Calculated properties

[DFT (LDA)] 5-layer stack of BN in Ab Ca Bc Cb Bc stacking, sites lettered from the bottom, anions in capitals (remark: not checked against measurements): in-plane lattice constant held at the single-layer value = 2.489 Å, electrostatic potential jump from the vacuum below to the vacuum above = -298.7 mV, P_2D (out of plane, positive upward) = -2.645 pC/m
[rev-vdW-DF2] antiparallel bilayer of GaSe-type AlS on H-MoTe2 sliding from AbA BaaB to AbA CbbC stacking, sites lettered from the bottom, anions in capitals, strained to a common lattice (remark: not checked against measurements): in-plane lattice parameter a = 3.545 Å, change in the electrostatic potential step (top vacuum minus bottom vacuum) = 43.5 mV, 2D switchable OOP polarization (half the absolute change in dipole moment per area) = 0.193 pC/m
[rev-vdW-DF2] 5-layer MoS2 with AbA CaC AcA CbC BcB stacking, sites lettered from the bottom, anions in capitals (remark: not checked against measurements): in-plane lattice constant held at the single-layer value = 3.163 Å, interlayer binding energy E_b per interface = 22.71 meV Å⁻², electrostatic potential jump from the vacuum below to the vacuum above = -0.2 mV, P_2D (out of plane, positive upward) = -0.002 pC/m
[DFT (LDA)] 5-layer stack of WS2 in AbA BcB CaC AcA BaB stacking, sites lettered from the bottom, anions in capitals (remark: not checked against measurements): in-plane lattice constant held at the single-layer value = 3.131 Å, electrostatic potential jump from the vacuum below to the vacuum above = -78.4 mV, P_2D (out of plane, positive upward) = -0.694 pC/m